Q: What does PBEsol give for CuAgHgSnSe2Te2 [C2] (-0.8% biaxial strain in the (010) plane)?
A: The volume per atom is 28 Å^3/atom.